r2SCAN+rVV10//rev-vdW-DF2 gives the Ni(CH2CHCH2)2* + H* -> Ni(CH2CHCH2)* + CH3CHCH2* step on the Si-terminated NiSi2(111) slab (remark: this method puts whole depositions too far uphill) a reaction energy (each species adsorbed separately) of -0.71 eV. HSE06 on r2SCAN geometries gives Ga-site Si in the core of the 90° Ga-core Shockley partial in GaAs (F-43m) (Burgers vector 1/6⟨112⟩, line along ⟨110⟩, glide plane (111), core structure: glide set, with the double-period reconstruction, one defect per 16.0 Å of line) (remark: the same calculation in r2SCAN missed its lab check in Si; includes the potential of a charged line, which depends on the cell) a binding energy to the dislocation (positive if they attract, charge +1) of 0.71 eV. PBE0-D3(BJ)/SMD//B3LYP-D4 gives the aqueous cleavage of the Si-O bond of Si(CH3)3-OSiH3 (a cluster model of a low-k organosilicate) by HF with acetic acid (3 additional explicit water molecules, 1 M preassociated etchant, direct pathway without adduct formation) (remark: this method missed its lab check; the change with temperature is unreliable) a log10 of the Eyring rate per bond in s⁻¹ (80 °C, 1 mol/L of preassociated etchant) of -3.2. ωB97M-V//ωB97X-D3(BJ) gives the gas-phase dissociative electron attachment e⁻ + PtOCl2 → PtOCl + Cl⁻ (remark: not checked against measurements; a ground state's spin is unsure; spin-contaminated) a thermochemical threshold energy at 0 K of -1.51 eV. r2SCAN on r2SCAN+rVV10 geometries predicts that a surface Ru atom (bonded to 9 Ru, and to 2 C and Ru of the adsorbate; 0.2 Å above the adsorbate-free surface's top heavy atom; one of 2 alike) beside intact adsorbed tricarbonyl(1,3-cyclohexadiene)ruthenium on Ru(0001) (clean surface) (0.99 nm⁻² coverage) (remark: at best metastable, as a reacted form is lower) has a Bader charge of Ru (ground state) of 0.12 e and a Bader charge of Ru (with the core hole, counting its charge) of -0.17 e. r2SCAN predicts that the Ge_Si-H_i associate in low quartz (SiO2) (charge +1, atom: Si with 4 O at 1.58 to 1.73 Å, 2.3 Å from the defect) has a Bader charge of Si (ground state) of 3.25 e and a change in the Bader charge of Si (from the perfect crystal) of -0.01 e. PBEsol gives Cu6BaAs2 (P4/mmm) (crystal structure from r2SCAN) a mean Fermi velocity of 6.54 ×10⁵ m/s. HSE06 gives Se-site Ge in free-standing InSe single layer (remark: such sites, shapes and spins missed their lab check) a net spin moment (charge -2) of 0.0 μB, a distance from the Ge atom to its nearest neighbour, In (charge -2) of 2.64 Å and a Bader charge of the Ge atom (charge -2) of -0.27 e. ωB97M-V without VV10//ωB97X-D3(BJ) predicts that gaseous Ir(MeCp)(C2H4)2 (name: bis(ethylene)(methylcyclopentadienyl)iridium) (remark: not checked against measurements) has a mean static electronic polarizability of 21.9 Å³. r2SCAN+rVV10 predicts that single Sb atom on freestanding 1H-MoS2 monolayer with one S vacancy in the top S layer (as adsorbed, bottom-side approach) has a Bader charge of Sb of 0.50 e, a Hirshfeld moment of Sb of 1.67 μB, a net spin moment of 1 μB and a shortest Sb-S distance of 2.47 Å. ωB97M-V//ωB97X-D3(BJ) gives the gas-phase dissociation GaH2(OSiMe3)⁺ → GaH2 + OSiMe3⁺ (rearranged) (remark: not checked against measurements) a dissociation energy at 0 K of 1.75 eV. r2SCAN predicts that V_Zr in ordered Hf0.5Zr0.5O2 (Pc) (M_tot = 0 μ_B at q = 0, M_tot = 1 μ_B at q = -1) (remark: the same atoms are lower as another defect; this method missed its lab check) has a transition level above valence band (0/-1) of 0.65 eV and a transition level below conduction band (0/-1) of 3.82 eV.